First-principles data

1. Co3Pd4 (C2/m), (100) surface, 10.5 Å film: PBEsol work function φ 4.70 eV
2. CoPdNiSi6 (Imm2): MACE-MPA-0 (machine-learned potential) ΔE_f -0.34 eV/atom
3. Ge3H, sheet, with Cl for the outermost H: LDA electron affinity (EA) 5.68 eV
4. Ta3Ge5Si (C2): r²SCAN lattice constant a 4.941 angstrom, lattice parameter b 8.558 angstrom, unit-cell parameter c 6.715 angstrom